DFT results

Calculations on a random alloy of Nb1.5V0.5O5 (space group #15) with HSE06 yield a calculated bandgap energy of 3.37 eV.